Calculated properties

With r2SCAN+rVV10, we obtain for a-Se₄₀Ge₂₉Te₁₇In₁₄ (remark: a learned potential made the glass) a density of 5.131 g/cc, a Young's modulus E of 26.8 GPa, a mean coordination number of 3.12, an average nearest-neighbor bond length of 2.616 angstrom and a formation energy E_f of -0.235 eV per atom. Calculations on amorphous Hf81La19 oxide with r2SCAN+rVV10 (remark: a learned potential made the glass) yield a density of 8.734 g/cc, a Young's modulus E of 133 GPa, a cation coordination number (mean) of 6.47, an average nearest-neighbor bond length of 2.186 angstrom and a formation energy E_f of -3.76 eV per atom. With r2SCAN+rVV10, we obtain for a-Si₀.₆₅Sr₀.₂₁Al₀.₁₄O₀.₈₆N₀.₅₇ (remark: a learned potential made the glass) a density of 3.182 g/cc, a Young's modulus E of 108 GPa, a cation coordination number (mean) of 4.62, an average nearest-neighbor bond length of 2.004 angstrom and a formation energy E_f of -2.31 eV per atom. Calculations on amorphous Sb40Se60 with r2SCAN+rVV10 (remark: a learned potential made the glass) yield a density of 5.209 g/cc, a Young's modulus E of 18.2 GPa, a mean coordination number of 2.54, an average nearest-neighbor bond length of 2.641 angstrom and a formation energy E_f of -0.195 eV per atom. Calculations on a-HfO₂-Sc₂O₃-Ta₂O₅ (molar ratio 75.8:17.4:6.8) with r2SCAN+rVV10 (remark: a learned potential made the glass) yield a density of 7.936 g/cc, a Young's modulus E of 135 GPa, a cation coordination number (mean) of 6.19, an average nearest-neighbor bond length of 2.094 angstrom and a formation energy E_f of -3.66 eV per atom. Calculations on a-Si₀.₉₅B₀.₀₅O₀.₆₃N₀.₉ with r2SCAN+rVV10 (remark: a learned potential made the glass) yield a density of 2.880 g/cc, a Young's modulus E of 195 GPa, a cation coordination number (mean) of 3.99, an average nearest-neighbor bond length of 1.696 angstrom and a formation energy E_f of -1.74 eV per atom. Calculations on a-ZrO₂-La₂O₃-Al₂O₃ (molar ratio 56.1:22.3:21.6) with r2SCAN+rVV10 (remark: a learned potential made the glass) yield a density of 5.199 g/cc, a Young's modulus E of 121 GPa, a cation coordination number (mean) of 6.00, an average nearest-neighbor bond length of 2.193 angstrom and a formation energy E_f of -3.58 eV per atom. With r2SCAN+rVV10, we obtain for amorphous Ta89Hf11 oxide (remark: a learned potential made the glass) a density of 7.620 g/cc, a Young's modulus E of 88.8 GPa, a cation coordination number (mean) of 5.61, an average nearest-neighbor bond length of 1.972 angstrom and a formation energy E_f of -3.08 eV per atom. Calculations on a-Te₈₅Ge₁₅ with r2SCAN+rVV10 (remark: a learned potential made the glass) yield a density of 5.548 g/cc, a Young's modulus E of 19.2 GPa, a mean coordination number of 2.44 and a formation energy E_f of 0.0931 eV per atom. Calculations on a-SiO₂-Ta₂O₅-TiO₂-ZrO₂ (molar ratio 43.4:20.5:24.1:12) with r2SCAN+rVV10 (remark: a learned potential made the glass) yield a density of 4.757 g/cc, a Young's modulus E of 80.4 GPa, a cation coordination number (mean) of 4.90, an average nearest-neighbor bond length of 1.853 angstrom and a formation energy E_f of -3.09 eV per atom. With r2SCAN+rVV10, we obtain for a-Si₀.₆₄Al₀.₂₈Ba₀.₀₈O₀.₉₈N₀.₅₃ (remark: a learned potential made the glass) a density of 3.035 g/cc, a Young's modulus E of 114 GPa, a cation coordination number (mean) of 4.35, an average nearest-neighbor bond length of 1.892 angstrom and a formation energy E_f of -2.34 eV per atom. With r2SCAN+rVV10, we obtain for a-Y₀.₆₁Hf₀.₂₃Al₀.₁₆O₀.₈₉N₀.₄₈ (remark: a learned potential made the glass) a density of 5.996 g/cc, a Young's modulus E of 123 GPa, a cation coordination number (mean) of 5.48, an average nearest-neighbor bond length of 2.211 angstrom and a formation energy E_f of -2.95 eV per atom. With r2SCAN+rVV10, we obtain for amorphous Ti61La39 oxide (remark: a learned potential made the glass) a density of 5.056 g/cc, a Young's modulus E of 104 GPa, a cation coordination number (mean) of 6.35, an average nearest-neighbor bond length of 2.208 angstrom and a formation energy E_f of -3.55 eV per atom. Calculations on a-Sb₄₀Se₃₆Te₂₄ with r2SCAN+rVV10 (remark: a learned potential made the glass) yield a density of 5.499 g/cc, a Young's modulus E of 18.2 GPa, a mean coordination number of 2.59, an average nearest-neighbor bond length of 2.750 angstrom and a formation energy E_f of -0.112 eV per atom. Calculations on a-HfO₂-La₂O₃ (molar ratio 93:7) with r2SCAN+rVV10 (remark: a learned potential made the glass) yield a density of 9.085 g/cc, a Young's modulus E of 138 GPa, a cation coordination number (mean) of 6.63, an average nearest-neighbor bond length of 2.171 angstrom and a formation energy E_f of -3.76 eV per atom. With r2SCAN+rVV10, we obtain for amorphous In59Sn27Ga14 oxide (remark: a learned potential made the glass) a density of 6.656 g/cc, a Young's modulus E of 116 GPa, a cation coordination number (mean) of 5.64, an average nearest-neighbor bond length of 2.107 angstrom and a formation energy E_f of -1.81 eV per atom. With r2SCAN+rVV10, we obtain for a-SnO₂-In₂O₃-ZnO-Ga₂O₃ (molar ratio 50.3:16.2:29.9:3.6) (remark: a learned potential made the glass) a density of 6.434 g/cc, a Young's modulus E of 112 GPa, a cation coordination number (mean) of 5.40, an average nearest-neighbor bond length of 2.071 angstrom and a formation energy E_f of -1.75 eV per atom. With r2SCAN+rVV10, we obtain for a-Y₂O₃-SrO-HfO₂ (molar ratio 26.6:48.1:25.3) (remark: a learned potential made the glass) a density of 5.690 g/cc, a Young's modulus E of 90.4 GPa, a cation coordination number (mean) of 6.03, an average nearest-neighbor bond length of 2.346 angstrom and a formation energy E_f of -3.56 eV per atom. With r2SCAN, we obtain for amorphous Ni42P24Co20Al14 (remark: a learned potential made the glass) a density of 6.984 g/cc, a mean coordination number of 11.4, an average nearest-neighbor bond length of 2.487 angstrom and a formation energy E_f of -0.389 eV per atom. With r2SCAN+rVV10, we obtain for a-BaO-HfO₂ (molar ratio 50:50) (remark: a learned potential made the glass) a density of 6.990 g/cc, a Young's modulus E of 64.8 GPa, a cation coordination number (mean) of 6.25, an average nearest-neighbor bond length of 2.449 angstrom and a formation energy E_f of -3.47 eV per atom. With r2SCAN+rVV10, we obtain for a-Si₀.₇₃B₀.₂₇O₀.₈₉N₀.₆₅ (remark: a learned potential made the glass) a density of 2.475 g/cc, a Young's modulus E of 117 GPa, a cation coordination number (mean) of 3.68, an average nearest-neighbor bond length of 1.626 angstrom and a formation energy E_f of -1.97 eV per atom. With r2SCAN+rVV10, we obtain for a-ZrO₂-HfO₂-TiO₂ (27 mol% HfO₂ and 27 mol% TiO₂, balance ZrO₂) (remark: a learned potential made the glass) a density of 6.159 g/cc, a Young's modulus E of 136 GPa, a cation coordination number (mean) of 6.30, an average nearest-neighbor bond length of 2.079 angstrom and a formation energy E_f of -3.58 eV per atom. With r2SCAN+rVV10, we obtain for a-In₂O₃-SnO₂-ZnO-GeO₂ (molar ratio 39.9:26.6:23.8:9.8) (remark: a learned potential made the glass) a density of 6.524 g/cc, a Young's modulus E of 110 GPa, a cation coordination number (mean) of 5.45, an average nearest-neighbor bond length of 2.101 angstrom and a formation energy E_f of -1.75 eV per atom. Calculations on W₇₆Nb₂₄ amorphous alloy with r2SCAN (remark: a learned potential made the glass) yield a density of 15.84 g/cc, a mean coordination number of 12.9, an average nearest-neighbor bond length of 2.921 angstrom and a formation energy E_f of 0.341 eV per atom. With r2SCAN+rVV10, we obtain for a-SnO₂-SiO₂-ZnO (molar ratio 80:12:8) (remark: a learned potential made the glass) a density of 6.033 g/cc, a Young's modulus E of 115 GPa, a cation coordination number (mean) of 5.58, an average nearest-neighbor bond length of 2.030 angstrom and a formation energy E_f of -1.85 eV per atom. With r2SCAN+rVV10, we obtain for a-Te₆₆Ge₃₄ (remark: a learned potential made the glass) a density of 5.462 g/cc, a Young's modulus E of 22.7 GPa, a mean coordination number of 2.73, an average nearest-neighbor bond length of 2.689 angstrom and a formation energy E_f of 0.0634 eV per atom. Calculations on a-TiO₂-SiO₂-ZrO₂ (34 mol% SiO₂ and 16 mol% ZrO₂, balance TiO₂) with r2SCAN+rVV10 (remark: a learned potential made the glass) yield a density of 3.537 g/cc, a Young's modulus E of 98.2 GPa, a cation coordination number (mean) of 4.99, an average nearest-neighbor bond length of 1.874 angstrom and a formation energy E_f of -3.22 eV per atom. With a learned potential, we obtain for amorphous Ge33Si17Ga6Se44 a density of 4.209 g/cc, a total atomic number density of 37.45 atoms/nm³ and a mean coordination number of 3.166. Calculations on amorphous In₂O₃/ZnO-doped SnO₂ (11.1 mol% In₂O₃ and 11.1 mol% ZnO) with r2SCAN+rVV10 (remark: a learned potential made the glass) yield a density of 6.545 g/cc, a Young's modulus E of 116 GPa, a cation coordination number (mean) of 5.68, an average nearest-neighbor bond length of 2.077 angstrom and a formation energy E_f of -1.73 eV per atom. Calculations on a-SiO₂-B₂O₃-MgO (molar ratio 70.1:14.9:14.9) with r2SCAN+rVV10 (remark: a learned potential made the glass) yield a density of 2.197 g/cc, a Young's modulus E of 54.1 GPa, a cation coordination number (mean) of 3.80, an average nearest-neighbor bond length of 1.630 angstrom and a formation energy E_f of -2.85 eV per atom. Calculations on amorphous Zr78Nb13Ta9 oxide with r2SCAN+rVV10 (remark: a learned potential made the glass) yield a density of 5.728 g/cc, a Young's modulus E of 134 GPa, a cation coordination number (mean) of 6.58, an average nearest-neighbor bond length of 2.110 angstrom and a formation energy E_f of -3.49 eV per atom. With r2SCAN+rVV10, we obtain for amorphous In72Ge28 oxide (remark: a learned potential made the glass) a density of 6.273 g/cc, a Young's modulus E of 98.5 GPa, a cation coordination number (mean) of 5.36, an average nearest-neighbor bond length of 2.072 angstrom and a formation energy E_f of -1.78 eV per atom.